Computed values

When the gas-phase reaction AlBr → Al + Br is calculated with optB88-vdW//PBE0-D3(BJ) (remark: not checked against measurements), the heat of reaction, ΔH, at 298 K is 431.0 kJ/mol. We ran PBE0-D3(BJ)//ωB97X-D3(BJ) on the gas-phase dissociative electron attachment e⁻ + EtCp → C7H8 (SMILES CCC1=CC=C[C]1) + H⁻ (parent molecule: ethylcyclopentadienyl radical) (remark: not checked against measurements) and found that its thermochemical threshold Eth(0 K) is 4.17 eV.